Calculated properties

r²SCAN+rVV10 run on NbSb3O7 in P-1, (01-1) surface finished: surface energy γ = 0.57 J m⁻²